Simulation summary

We ran PBE on NaScHf2O6 (No. 38) and found that its ΔHf is -3.11 eV/atom. When HfTi2SiO8 (No. 12) is calculated with PW91 (remark: doubtful: it includes the strain energy of another functional's geometry), the ΔHf is -3.05 eV/atom. We ran PBEsol on In2NP (P-4m2) and found that its ΔHf is 0.03 eV/atom. When InGaAl2Se6 (No. 146) is calculated with PBE, the ΔHf is -0.59 eV/atom.